Relaxed structures from a DFT study of these cases:
- a 2-atom Re cluster on α-cristobalite SiO2(101) with 4.9 single silanols per nm²
- a single Re adatom on α-cristobalite SiO2(101) with 4.9 single silanols per nm²
- a 3-atom Re cluster on α-cristobalite SiO2(101) with 4.9 single silanols per nm²
- a 4-atom Re cluster on α-cristobalite SiO2(101) with 4.9 single silanols per nm²
- a 5-atom Re cluster on α-cristobalite SiO2(101) with 4.9 single silanols per nm²
- a 6-atom Re cluster on α-cristobalite SiO2(101) with 4.9 single silanols per nm²

They can include metastable forms and reference structures, such as a clean host or a free molecule. Learned potentials proposed many of the starting structures, and made any amorphous part.

A slab (H16O64Re3Si32, net moment 1 μB), relaxed in r2SCAN+rVV10 with the first 40 atoms held:
115
Lattice="12.8567 0 0 -2.0524 12.6918 0 0 0 26.8" pbc="T T F"
H 7.08 2.814 2
H 3.353 5.987 2
H -0.375 9.16 2
H 8.755 12.333 2
H 1.73 0.184 2.474
H 10.859 3.357 2.474
H 7.132 6.53 2.474
H 3.405 9.703 2.474
O 5.86 1.102 3.332
O 2.133 4.275 3.332
O 11.262 7.448 3.332
O 7.535 10.621 3.332
Si 6.589 2.542 3.355
Si 2.862 5.715 3.355
Si -0.866 8.888 3.355
Si 8.264 12.061 3.355
Si 2.254 0.294 3.843
O 9.267 0.518 3.774
Si 11.383 3.467 3.843
O 5.539 3.691 3.774
Si 7.656 6.64 3.843
O 1.812 6.864 3.774
Si 3.929 9.813 3.843
O 10.941 10.037 3.774
O 0 2.816 3.898
O 9.129 5.989 3.898
O 5.402 9.162 3.898
O 1.675 12.335 3.898
Si 5.232 0.017 4.345
O 2.383 1.84 4.29
Si 1.505 3.19 4.345
O 11.512 5.013 4.29
Si 10.634 6.363 4.345
O 7.785 8.186 4.29
Si 6.907 9.536 4.345
O 4.058 11.359 4.29
O 7.806 2.578 4.414
O 4.078 5.75 4.414
O 0.351 8.923 4.414
O 9.48 12.096 4.414
Si 1.644 8.066 4.843
Si 9.108 1.72 4.855
O 10.41 2.674 4.865
Si 5.378 4.895 4.852
O 6.68 5.851 4.866
O 2.955 9.013 4.867
Si 10.778 11.237 4.851
O -0.773 12.191 4.865
O 1.535 3.854 5.804
O 10.693 6.99 5.833
O 6.965 10.132 5.84
O 5.211 0.628 5.853
O 1.38 7.483 6.318
O 10.564 10.663 6.342
O 8.932 1.155 6.361
O 5.2 4.339 6.361
O 0.185 2.071 7.191
Si 0.901 3.522 7.24
O 9.303 5.265 7.213
Si 10.081 6.686 7.293
Si 6.389 9.886 7.319
Si 4.67 0.332 7.351
O 5.578 8.483 7.367
O 1.886 11.586 7.355
O -0.166 4.657 7.634
O 5.364 11.085 7.646
O 9.051 7.867 7.676
O 3.607 1.462 7.826
O 3.455 6.971 7.807
Si 1.962 7.594 7.818
Si 9.486 1.323 7.878
Si 5.743 4.494 7.879
O -0.249 10.14 7.936
Si -1.718 10.802 7.85
O 10.96 0.692 8.04
O 7.221 3.887 8.045
Si 12.509 1.047 8.338
O 9.605 2.877 8.307
O 2.114 3.554 8.301
Si 4.916 7.376 8.327
O 2.114 9.129 8.304
O -1.577 12.355 8.282
O 5.899 0.386 8.399
Si 8.759 4.253 8.356
O 5.817 6.044 8.351
O 11.231 6.64 8.428
O 7.568 9.889 8.414
Si 1.262 10.502 8.38
Si 3.414 2.749 8.778
O 4.75 3.637 8.824
Si -0.293 5.791 8.795
O 0.986 6.772 8.789
Si 8.877 9.013 8.815
O 10.144 10.016 8.844
Si 5.16 12.216 8.777
O 8.473 0.532 8.859
O -0.041 1.688 9.803
O 8.889 4.965 9.815
O 4.866 8.011 9.877
O 1.363 11.159 9.859
H -0.336 2.584 10.014
H 4.864 8.977 10.005
O -0.476 5.047 10.22
O 4.971 11.366 10.154
H 9.738 4.904 10.266
H 8.574 7.399 10.328
O 8.681 8.354 10.274
O 3.15 2.338 10.375
H 2.316 1.866 10.536
H 1.268 10.58 10.618
H 0.259 5.193 10.883
H 4.808 11.823 10.981
Re 3.885 6.624 11.315
Re 3.219 4.339 11.498
Re 2.087 5.93 12.487

A slab (H16O64Re3Si32, net moment 3 μB), relaxed in r2SCAN+rVV10 with the first 40 atoms held:
115
Lattice="12.8567 0 0 -2.0524 12.6918 0 0 0 26.8" pbc="T T F"
H 7.08 2.814 2
H 3.353 5.987 2
H -0.375 9.16 2
H 8.755 12.333 2
H 1.73 0.184 2.474
H 10.859 3.357 2.474
H 7.132 6.53 2.474
H 3.405 9.703 2.474
O 5.86 1.102 3.332
O 2.133 4.275 3.332
O 11.262 7.448 3.332
O 7.535 10.621 3.332
Si 6.589 2.542 3.355
Si 2.862 5.715 3.355
Si -0.866 8.888 3.355
Si 8.264 12.061 3.355
Si 2.254 0.294 3.843
O 9.267 0.518 3.774
Si 11.383 3.467 3.843
O 5.539 3.691 3.774
Si 7.656 6.64 3.843
O 1.812 6.864 3.774
Si 3.929 9.813 3.843
O 10.941 10.037 3.774
O 0 2.816 3.898
O 9.129 5.989 3.898
O 5.402 9.162 3.898
O 1.675 12.335 3.898
Si 5.232 0.017 4.345
O 2.383 1.84 4.29
Si 1.505 3.19 4.345
O 11.512 5.013 4.29
Si 10.634 6.363 4.345
O 7.785 8.186 4.29
Si 6.907 9.536 4.345
O 4.058 11.359 4.29
O 7.806 2.578 4.414
O 4.078 5.75 4.414
O 0.351 8.923 4.414
O 9.48 12.096 4.414
Si 9.107 1.717 4.844
Si 1.639 8.064 4.848
Si 10.786 11.242 4.84
O 10.403 2.679 4.862
Si 5.38 4.886 4.854
O 6.675 5.853 4.866
O 2.956 9.006 4.869
O -0.774 12.202 4.858
O 5.269 0.657 5.828
O 1.569 3.872 5.801
O 10.592 7.004 5.832
O 6.934 10.109 5.861
O 8.943 1.093 6.325
O 5.244 4.255 6.339
O 1.33 7.511 6.333
O 10.636 10.662 6.329
O 0.055 2.254 7.169
Si 0.884 3.636 7.233
Si 4.646 0.404 7.292
Si 10.01 6.891 7.335
O 1.867 11.651 7.279
O 9.161 5.509 7.442
Si 6.343 9.983 7.357
O 5.465 8.624 7.479
O 3.604 1.588 7.642
O -0.118 4.853 7.561
O 5.366 11.245 7.624
O 9.089 8.145 7.731
Si 9.48 1.383 7.824
O 3.382 6.977 7.809
Si 1.919 7.655 7.83
Si -1.685 10.974 7.824
Si 5.691 4.5 7.879
O 9.597 2.978 8.046
O 10.942 0.762 8.088
O 5.762 6.089 8.15
O -0.247 10.286 8.071
O -1.499 12.558 8.089
O 7.169 3.918 8.194
Si 12.489 1.171 8.301
Si 4.85 7.397 8.307
O 2.11 9.201 8.263
O 5.818 0.456 8.41
O 2.038 3.604 8.364
Si 8.719 4.284 8.383
O 11.244 6.868 8.373
Si 1.3 10.599 8.381
O 7.488 10.009 8.49
Si -0.356 5.938 8.738
O 8.43 0.7 8.85
Si 3.352 2.745 8.751
O 4.63 3.734 8.825
O 10.079 10.382 8.821
Si 5.131 12.362 8.771
O 0.962 6.868 8.872
Si 8.898 9.282 8.894
O -0.146 1.823 9.776
O 4.69 7.778 9.915
O 1.48 11.241 9.863
O 9.09 4.645 9.965
H 0.75 1.763 10.137
H 10.032 4.878 10.107
O -0.81 5.167 10.104
O 2.963 2.09 10.187
H 5.02 8.643 10.199
O 4.881 11.648 10.214
H -0.369 4.34 10.332
H 2.32 11.103 10.311
O 8.938 8.751 10.389
H 3.482 1.351 10.517
H 5.611 11.605 10.836
Re 6.138 6.572 11.332
Re 8.084 7.613 11.699
Re 8 5.32 11.765
H 7.828 4.944 13.382

A slab (H16O64Re3Si32, net moment 3 μB), relaxed in r2SCAN+rVV10 with the first 40 atoms held:
115
Lattice="12.8567 0 0 -2.0524 12.6918 0 0 0 26.8" pbc="T T F"
H 7.08 2.814 2
H 3.353 5.987 2
H -0.375 9.16 2
H 8.755 12.333 2
H 1.73 0.184 2.474
H 10.859 3.357 2.474
H 7.132 6.53 2.474
H 3.405 9.703 2.474
O 5.86 1.102 3.332
O 2.133 4.275 3.332
O 11.262 7.448 3.332
O 7.535 10.621 3.332
Si 6.589 2.542 3.355
Si 2.862 5.715 3.355
Si -0.866 8.888 3.355
Si 8.264 12.061 3.355
Si 2.254 0.294 3.843
O 9.267 0.518 3.774
Si 11.383 3.467 3.843
O 5.539 3.691 3.774
Si 7.656 6.64 3.843
O 1.812 6.864 3.774
Si 3.929 9.813 3.843
O 10.941 10.037 3.774
O 0 2.816 3.898
O 9.129 5.989 3.898
O 5.402 9.162 3.898
O 1.675 12.335 3.898
Si 5.232 0.017 4.345
O 2.383 1.84 4.29
Si 1.505 3.19 4.345
O 11.512 5.013 4.29
Si 10.634 6.363 4.345
O 7.785 8.186 4.29
Si 6.907 9.536 4.345
O 4.058 11.359 4.29
O 7.806 2.578 4.414
O 4.078 5.75 4.414
O 0.351 8.923 4.414
O 9.48 12.096 4.414
Si 5.379 4.893 4.844
Si 1.646 8.065 4.847
Si 9.108 1.721 4.851
O 10.409 2.676 4.864
O 6.677 5.854 4.865
O 2.956 9.015 4.866
Si 10.78 11.237 4.856
O -0.774 12.193 4.865
O 5.206 0.661 5.836
O 1.545 3.855 5.803
O 10.693 7.007 5.825
O 6.896 10.121 5.85
O 5.214 4.283 6.329
O 1.419 7.48 6.329
O 8.943 1.148 6.354
O 10.583 10.672 6.356
O 0.182 2.126 7.231
Si 0.911 3.571 7.25
O 9.27 5.326 7.212
Si 4.647 0.359 7.324
Si 10.068 6.734 7.284
O 1.901 11.595 7.301
Si 6.352 9.938 7.355
O 5.585 8.521 7.516
O -0.139 4.732 7.61
O 9.055 7.937 7.652
O 5.338 11.145 7.694
O 3.557 1.469 7.801
Si 5.774 4.45 7.836
Si 1.974 7.622 7.839
Si 9.506 1.356 7.86
O 3.457 6.971 7.902
Si -1.705 10.831 7.868
O 7.253 3.848 8.026
O -0.231 10.193 7.983
O 10.967 0.706 8.053
O 9.665 2.919 8.239
O 5.863 6.014 8.233
O 2.128 3.613 8.312
Si 8.778 4.267 8.335
O 2.144 9.166 8.275
O -1.575 12.388 8.284
O 5.868 0.443 8.378
Si 12.512 1.078 8.357
O 11.213 6.687 8.423
Si 4.945 7.325 8.378
O 7.59 10.011 8.383
Si 1.294 10.537 8.376
Si 3.418 2.767 8.754
O 4.779 3.605 8.781
Si -0.307 5.84 8.792
O 0.961 6.84 8.811
Si 8.854 9.082 8.782
Si 5.143 12.315 8.795
O 8.468 0.619 8.857
O 10.159 10.032 8.863
O -0.04 1.7 9.832
O 8.927 4.937 9.811
O 1.355 11.164 9.867
H -0.327 2.598 10.046
O 4.867 7.745 9.988
H 9.788 4.848 10.238
O -0.528 5.066 10.193
O 8.466 8.403 10.205
O 4.907 11.622 10.246
O 3.126 2.347 10.347
H 8.802 7.52 10.387
H 5.668 8.104 10.398
H 2.182 11.106 10.354
H 2.302 1.848 10.474
H 0.195 5.163 10.901
H 5.371 11.98 11.004
Re 3.651 6.299 11.336
Re 3.212 4.123 11.758
Re 1.808 5.709 12.571

A slab (H16O64Re3Si32, net moment 1 μB), relaxed in r2SCAN+rVV10 with the first 40 atoms held:
115
Lattice="12.8567 0 0 -2.0524 12.6918 0 0 0 26.8" pbc="T T F"
H 7.08 2.814 2
H 3.353 5.987 2
H -0.375 9.16 2
H 8.755 12.333 2
H 1.73 0.184 2.474
H 10.859 3.357 2.474
H 7.132 6.53 2.474
H 3.405 9.703 2.474
O 5.86 1.102 3.332
O 2.133 4.275 3.332
O 11.262 7.448 3.332
O 7.535 10.621 3.332
Si 6.589 2.542 3.355
Si 2.862 5.715 3.355
Si -0.866 8.888 3.355
Si 8.264 12.061 3.355
Si 2.254 0.294 3.843
O 9.267 0.518 3.774
Si 11.383 3.467 3.843
O 5.539 3.691 3.774
Si 7.656 6.64 3.843
O 1.812 6.864 3.774
Si 3.929 9.813 3.843
O 10.941 10.037 3.774
O 0 2.816 3.898
O 9.129 5.989 3.898
O 5.402 9.162 3.898
O 1.675 12.335 3.898
Si 5.232 0.017 4.345
O 2.383 1.84 4.29
Si 1.505 3.19 4.345
O 11.512 5.013 4.29
Si 10.634 6.363 4.345
O 7.785 8.186 4.29
Si 6.907 9.536 4.345
O 4.058 11.359 4.29
O 7.806 2.578 4.414
O 4.078 5.75 4.414
O 0.351 8.923 4.414
O 9.48 12.096 4.414
Si 9.096 1.714 4.844
O 10.404 2.669 4.868
Si 5.383 4.892 4.853
O 6.682 5.851 4.865
Si 1.652 8.067 4.859
O 2.956 9.019 4.864
Si 10.78 11.239 4.856
O -0.775 12.196 4.862
O 5.304 0.678 5.809
O 1.465 3.798 5.848
O 10.633 7.023 5.812
O 6.95 10.186 5.818
O 8.811 1.108 6.308
O 5.239 4.315 6.359
O 1.482 7.521 6.377
O 10.617 10.663 6.357
O 5.596 8.456 7.23
O 1.844 11.654 7.183
Si 4.671 0.38 7.251
Si 10.053 6.785 7.29
Si 6.319 9.902 7.269
Si 0.929 3.569 7.36
O 9.368 5.321 7.351
O 0.14 2.175 7.461
O 3.634 1.561 7.612
O 5.258 11.061 7.633
O 8.995 7.934 7.682
O 10.897 0.575 7.787
Si 9.432 1.233 7.794
O -0.053 4.791 7.783
Si 5.787 4.498 7.875
Si 2.034 7.73 7.892
Si -1.724 10.873 7.882
O 7.269 3.896 8.085
O 3.5 7.094 8.075
O -0.239 10.266 8.078
O 9.6 2.793 8.192
O 2.212 3.615 8.348
O 5.869 6.053 8.29
O 11.292 6.89 8.319
O 2.15 9.288 8.297
Si 1.297 10.658 8.346
O -1.623 12.424 8.296
O 5.832 0.411 8.373
Si 12.324 1.036 8.416
Si 8.83 4.19 8.369
Si 5.045 7.438 8.371
O 7.49 9.958 8.383
Si 3.492 2.724 8.716
O 8.434 0.471 8.818
O 4.789 3.665 8.839
Si -0.283 6.031 8.783
Si 8.806 9.115 8.784
O 10.116 10.052 8.839
Si 5.075 12.212 8.761
O 1.015 6.962 8.895
O 5.234 8.131 9.83
O 1.491 11.428 9.776
O 12.032 1.514 9.908
O 9.179 4.787 9.861
H 3.33 0.966 10.138
O 3.284 1.939 10.173
H 6.103 8.041 10.24
O 8.439 8.499 10.243
H 2.357 11.323 10.195
O 4.691 11.549 10.194
H 11.148 5.339 10.339
O -0.751 5.537 10.304
H 5.12 10.724 10.442
H -0.116 1.874 10.513
H 9.046 4.187 10.603
H 9.13 8.109 10.781
Re 1.803 2.712 11.674
Re 0.313 4.333 11.805
Re 0.383 2.629 13.426

A slab (H16O64Re3Si32, net moment 1 μB), relaxed in PBEsol with the first 40 atoms held:
115
Lattice="12.8567 0 0 -2.0524 12.6918 0 0 0 26.8" pbc="T T F"
H 7.08 2.814 2
H 3.353 5.987 2
H -0.375 9.16 2
H 8.755 12.333 2
H 1.73 0.184 2.474
H 10.859 3.357 2.474
H 7.132 6.53 2.474
H 3.405 9.703 2.474
O 5.86 1.102 3.332
O 2.133 4.275 3.332
O 11.262 7.448 3.332
O 7.535 10.621 3.332
Si 6.589 2.542 3.355
Si 2.862 5.715 3.355
Si -0.866 8.888 3.355
Si 8.264 12.061 3.355
Si 2.254 0.294 3.843
O 9.267 0.518 3.774
Si 11.383 3.467 3.843
O 5.539 3.691 3.774
Si 7.656 6.64 3.843
O 1.812 6.864 3.774
Si 3.929 9.813 3.843
O 10.941 10.037 3.774
O 0 2.816 3.898
O 9.129 5.989 3.898
O 5.402 9.162 3.898
O 1.675 12.335 3.898
Si 5.232 0.017 4.345
O 2.383 1.84 4.29
Si 1.505 3.19 4.345
O 11.512 5.013 4.29
Si 10.634 6.363 4.345
O 7.785 8.186 4.29
Si 6.907 9.536 4.345
O 4.058 11.359 4.29
O 7.806 2.578 4.414
O 4.078 5.75 4.414
O 0.351 8.923 4.414
O 9.48 12.096 4.414
Si 10.787 11.242 4.85
Si 9.103 1.715 4.869
O 10.41 2.673 4.879
Si 5.381 4.89 4.869
O 6.683 5.856 4.879
Si 1.648 8.06 4.863
O 2.958 9.018 4.884
O -0.763 12.195 4.88
O 5.231 0.678 5.823
O 1.591 3.834 5.824
O 10.616 6.997 5.85
O 6.939 10.133 5.86
O 10.63 10.645 6.348
O 8.886 1.127 6.368
O 5.22 4.329 6.382
O 1.412 7.484 6.363
O -0.004 2.28 7.22
Si 4.651 0.481 7.316
Si 0.902 3.618 7.27
Si 10.04 6.746 7.344
Si 6.287 9.917 7.324
O 9.235 5.341 7.354
O 5.47 8.519 7.351
O 1.93 11.689 7.397
O -0.069 4.887 7.541
O 3.575 1.622 7.684
O 5.289 11.147 7.656
O 9.041 7.971 7.777
Si -1.647 11.01 7.824
Si 9.449 1.31 7.891
Si 5.697 4.516 7.931
Si 1.949 7.633 7.888
O 10.92 0.656 8.026
O 3.413 6.955 8.03
O -0.208 10.285 8.032
O -1.514 12.587 8.063
O 7.17 3.892 8.182
O 9.567 2.878 8.272
O 5.825 6.086 8.344
O 2.144 9.199 8.28
O 5.887 0.585 8.359
Si 12.43 1.184 8.352
O 2.031 3.591 8.431
O 11.229 6.798 8.442
Si 4.917 7.421 8.409
Si 1.333 10.585 8.407
Si 8.723 4.251 8.464
O 7.446 9.911 8.476
Si -0.328 5.887 8.789
Si 8.858 9.199 8.802
O 10.076 10.305 8.797
Si 5.06 12.31 8.773
O 8.452 0.515 8.912
Si 3.36 2.749 8.86
O 4.631 3.765 8.883
O 0.939 6.904 8.927
O -0.228 1.872 9.799
O 5.025 8.139 9.882
O 8.934 4.849 9.963
O 1.613 11.123 9.981
O -0.684 5.056 10.147
H -0.376 4.125 10.193
H 2.559 11.374 10.186
O 4.521 11.607 10.165
O 3.25 2.122 10.339
H 9.865 4.899 10.262
O 9.042 8.902 10.411
H 4.958 10.777 10.427
H -0.097 1.225 10.625
H 2.54 1.472 10.574
H 4.718 7.613 10.636
H 8.504 8.282 10.927
Re 10.636 10.812 10.973
Re -0.138 11.475 11.228
Re -1.847 12.586 12.364

A slab (H16O64Re3Si32, net moment 1 μB), relaxed in rev-vdW-DF2 with the first 40 atoms held:
115
Lattice="12.8567 0 0 -2.0524 12.6918 0 0 0 26.8" pbc="T T F"
H 7.08 2.814 2
H 3.353 5.987 2
H -0.375 9.16 2
H 8.755 12.333 2
H 1.73 0.184 2.474
H 10.859 3.357 2.474
H 7.132 6.53 2.474
H 3.405 9.703 2.474
O 5.86 1.102 3.332
O 2.133 4.275 3.332
O 11.262 7.448 3.332
O 7.535 10.621 3.332
Si 6.589 2.542 3.355
Si 2.862 5.715 3.355
Si -0.866 8.888 3.355
Si 8.264 12.061 3.355
Si 2.254 0.294 3.843
O 9.267 0.518 3.774
Si 11.383 3.467 3.843
O 5.539 3.691 3.774
Si 7.656 6.64 3.843
O 1.812 6.864 3.774
Si 3.929 9.813 3.843
O 10.941 10.037 3.774
O 0 2.816 3.898
O 9.129 5.989 3.898
O 5.402 9.162 3.898
O 1.675 12.335 3.898
Si 5.232 0.017 4.345
O 2.383 1.84 4.29
Si 1.505 3.19 4.345
O 11.512 5.013 4.29
Si 10.634 6.363 4.345
O 7.785 8.186 4.29
Si 6.907 9.536 4.345
O 4.058 11.359 4.29
O 7.806 2.578 4.414
O 4.078 5.75 4.414
O 0.351 8.923 4.414
O 9.48 12.096 4.414
Si 9.103 1.713 4.875
O 10.413 2.673 4.889
Si 5.379 4.887 4.872
O 6.685 5.854 4.89
Si 1.648 8.058 4.868
O 2.96 9.019 4.894
Si 10.785 11.238 4.856
O -0.763 12.194 4.89
O 5.233 0.681 5.828
O 1.577 3.844 5.827
O 10.623 7.011 5.846
O 6.938 10.152 5.856
O 10.619 10.617 6.348
O 8.88 1.117 6.372
O 5.197 4.299 6.374
O 1.412 7.462 6.363
O 0.039 2.24 7.234
Si 4.639 0.472 7.319
Si 0.901 3.613 7.282
O 9.268 5.312 7.334
Si 10.034 6.744 7.336
O 5.479 8.508 7.329
Si 6.278 9.922 7.317
O 1.903 11.681 7.378
O -0.101 4.858 7.577
O 3.562 1.619 7.69
O 5.264 11.141 7.658
O 8.995 7.942 7.758
Si -1.656 10.944 7.833
Si 9.465 1.289 7.891
Si 5.717 4.486 7.911
Si 1.972 7.614 7.883
O 10.935 0.617 8.005
O 3.436 6.923 8.017
O -0.21 10.226 8.047
O 7.19 3.838 8.115
O -1.504 12.522 8.095
O 9.606 2.858 8.281
O 5.869 6.063 8.303
O 2.181 9.187 8.259
O 5.865 0.561 8.382
Si 12.448 1.134 8.351
O 2.042 3.61 8.438
Si 8.734 4.223 8.439
O 11.225 6.818 8.439
Si 4.948 7.393 8.386
Si 1.336 10.557 8.39
O 7.44 9.923 8.47
Si -0.337 5.9 8.804
Si 8.831 9.164 8.803
O 10.083 10.229 8.814
Si 5.059 12.302 8.79
O 8.458 0.506 8.913
Si 3.367 2.755 8.866
O 4.657 3.753 8.889
O 0.953 6.896 8.925
O -0.226 1.822 9.806
O 8.874 4.841 9.943
O 5.067 8.098 9.87
O 1.57 11.101 9.972
O -0.697 5.11 10.188
H 2.506 11.329 10.214
O 4.558 11.612 10.202
H -0.357 4.199 10.287
H 9.781 4.9 10.301
O 3.256 2.127 10.351
O 8.962 8.811 10.408
H 5.06 10.847 10.531
H -0.141 1.208 10.635
H 2.535 1.498 10.589
H 4.76 7.572 10.625
H 8.363 8.212 10.882
Re 10.597 10.763 11.085
Re -0.176 11.437 11.308
Re -1.882 12.543 12.493

A slab (H16O64Re3Si32, net moment 1 μB), relaxed in PBEsol with the first 40 atoms held:
115
Lattice="12.8567 0 0 -2.0524 12.6918 0 0 0 26.8" pbc="T T F"
H 7.08 2.814 2
H 3.353 5.987 2
H -0.375 9.16 2
H 8.755 12.333 2
H 1.73 0.184 2.474
H 10.859 3.357 2.474
H 7.132 6.53 2.474
H 3.405 9.703 2.474
O 5.86 1.102 3.332
O 2.133 4.275 3.332
O 11.262 7.448 3.332
O 7.535 10.621 3.332
Si 6.589 2.542 3.355
Si 2.862 5.715 3.355
Si -0.866 8.888 3.355
Si 8.264 12.061 3.355
Si 2.254 0.294 3.843
O 9.267 0.518 3.774
Si 11.383 3.467 3.843
O 5.539 3.691 3.774
Si 7.656 6.64 3.843
O 1.812 6.864 3.774
Si 3.929 9.813 3.843
O 10.941 10.037 3.774
O 0 2.816 3.898
O 9.129 5.989 3.898
O 5.402 9.162 3.898
O 1.675 12.335 3.898
Si 5.232 0.017 4.345
O 2.383 1.84 4.29
Si 1.505 3.19 4.345
O 11.512 5.013 4.29
Si 10.634 6.363 4.345
O 7.785 8.186 4.29
Si 6.907 9.536 4.345
O 4.058 11.359 4.29
O 7.806 2.578 4.414
O 4.078 5.75 4.414
O 0.351 8.923 4.414
O 9.48 12.096 4.414
Si 9.112 1.72 4.866
O 10.415 2.679 4.88
Si 5.383 4.892 4.86
O 6.681 5.858 4.882
Si 1.648 8.064 4.856
O 2.963 9.015 4.883
Si 10.784 11.236 4.87
O -0.767 12.195 4.88
O 5.211 0.662 5.843
O 1.527 3.871 5.805
O 10.7 7.01 5.83
O 6.877 10.083 5.877
O 1.402 7.482 6.343
O 8.961 1.154 6.383
O 5.234 4.292 6.363
O 10.594 10.684 6.384
O 9.238 5.35 7.227
Si 4.654 0.372 7.341
O 0.173 2.134 7.251
Si 0.901 3.586 7.262
Si 10.061 6.751 7.293
O 1.913 11.6 7.338
Si 6.351 9.945 7.402
O -0.154 4.742 7.648
O 9.053 7.973 7.639
O 5.547 8.551 7.645
O 5.352 11.18 7.716
O 3.558 1.487 7.808
Si 9.516 1.385 7.9
Si 5.776 4.464 7.888
O 3.431 6.942 7.921
Si 1.953 7.627 7.862
Si -1.698 10.848 7.907
O -0.223 10.2 8.043
O 10.975 0.727 8.141
O 7.256 3.868 8.127
O 9.684 2.953 8.268
O 2.137 3.641 8.308
O 5.856 6.032 8.302
O 2.163 9.171 8.303
O -1.558 12.407 8.337
O 5.875 0.482 8.402
Si 12.531 1.104 8.413
Si 8.793 4.304 8.392
O 7.597 10.032 8.429
Si 1.31 10.547 8.429
O 11.193 6.709 8.452
Si 4.899 7.32 8.453
Si 3.409 2.777 8.78
O 4.778 3.617 8.844
Si -0.329 5.849 8.843
Si 8.864 9.085 8.812
Si 5.149 12.346 8.828
O 8.472 0.66 8.911
O 0.934 6.867 8.851
O 10.165 10.051 8.911
O 0.038 1.738 9.882
O 9.001 4.983 9.865
O 1.389 11.158 9.932
H -0.237 2.655 10.093
O 4.734 7.672 10.09
H 9.913 4.933 10.221
O 8.502 8.368 10.23
O -0.561 5.095 10.256
H 8.798 7.446 10.338
O 4.886 11.654 10.285
H 2.194 1.871 10.439
O 3.074 2.319 10.367
H 2.263 11.186 10.359
H 5.518 8.021 10.563
H 0.157 5.285 11.021
H 5.36 12.023 11.045
Re 3.384 6.319 11.335
Re 2.951 4.17 11.626
Re 1.6 5.687 12.663

A slab (H16O64Re3Si32, net moment 1 μB), relaxed in rev-vdW-DF2 with the first 40 atoms held:
115
Lattice="12.8567 0 0 -2.0524 12.6918 0 0 0 26.8" pbc="T T F"
H 7.08 2.814 2
H 3.353 5.987 2
H -0.375 9.16 2
H 8.755 12.333 2
H 1.73 0.184 2.474
H 10.859 3.357 2.474
H 7.132 6.53 2.474
H 3.405 9.703 2.474
O 5.86 1.102 3.332
O 2.133 4.275 3.332
O 11.262 7.448 3.332
O 7.535 10.621 3.332
Si 6.589 2.542 3.355
Si 2.862 5.715 3.355
Si -0.866 8.888 3.355
Si 8.264 12.061 3.355
Si 2.254 0.294 3.843
O 9.267 0.518 3.774
Si 11.383 3.467 3.843
O 5.539 3.691 3.774
Si 7.656 6.64 3.843
O 1.812 6.864 3.774
Si 3.929 9.813 3.843
O 10.941 10.037 3.774
O 0 2.816 3.898
O 9.129 5.989 3.898
O 5.402 9.162 3.898
O 1.675 12.335 3.898
Si 5.232 0.017 4.345
O 2.383 1.84 4.29
Si 1.505 3.19 4.345
O 11.512 5.013 4.29
Si 10.634 6.363 4.345
O 7.785 8.186 4.29
Si 6.907 9.536 4.345
O 4.058 11.359 4.29
O 7.806 2.578 4.414
O 4.078 5.75 4.414
O 0.351 8.923 4.414
O 9.48 12.096 4.414
Si 9.109 1.717 4.87
O 10.417 2.677 4.891
Si 5.381 4.889 4.863
O 6.684 5.856 4.892
Si 1.648 8.061 4.864
O 2.964 9.017 4.892
Si 10.781 11.232 4.875
O -0.766 12.195 4.891
O 5.212 0.67 5.846
O 1.525 3.868 5.813
O 10.694 7.013 5.836
O 6.896 10.125 5.862
O 1.412 7.463 6.35
O 8.928 1.135 6.379
O 5.215 4.268 6.357
O 10.581 10.657 6.383
O 9.266 5.317 7.239
Si 4.645 0.366 7.34
O 0.176 2.113 7.256
Si 0.897 3.574 7.273
Si 10.059 6.741 7.302
O 1.9 11.59 7.321
Si 6.344 9.947 7.376
O 5.573 8.521 7.546
O -0.172 4.724 7.665
O 9.026 7.944 7.66
O 5.315 11.156 7.71
O 3.542 1.479 7.811
Si 9.514 1.335 7.891
Si 5.789 4.438 7.872
O 3.466 6.919 7.925
Si 1.985 7.605 7.865
Si -1.693 10.812 7.904
O -0.217 10.15 8.019
O 10.974 0.652 8.07
O 7.266 3.806 8.071
O 9.708 2.905 8.273
O 2.126 3.629 8.334
O 5.907 6.011 8.272
O 2.195 9.158 8.295
O -1.538 12.376 8.326
O 5.861 0.471 8.414
Si 12.517 1.06 8.396
Si 8.797 4.251 8.38
Si 4.952 7.308 8.413
O 7.58 10.034 8.423
Si 1.313 10.521 8.412
O 11.2 6.719 8.46
Si 3.412 2.769 8.793
O 4.778 3.621 8.844
Si -0.322 5.853 8.847
Si 8.839 9.079 8.819
Si 5.131 12.319 8.836
O 8.472 0.616 8.915
O 0.962 6.847 8.857
O 10.163 10.02 8.914
O -0.053 1.683 9.886
O 8.947 4.92 9.869
O 1.374 11.146 9.917
O 4.854 7.721 10.043
H -0.336 2.594 10.097
O 8.431 8.385 10.243
H 9.827 4.847 10.287
O -0.554 5.107 10.274
O 4.868 11.608 10.288
O 3.141 2.332 10.398
H 8.787 7.499 10.427
H 2.226 11.123 10.385
H 2.329 1.794 10.533
H 5.668 8.067 10.469
H 0.134 5.295 11.017
H 5.342 11.955 11.058
Re 3.525 6.408 11.404
Re 3.006 4.261 11.657
Re 1.719 5.776 12.761
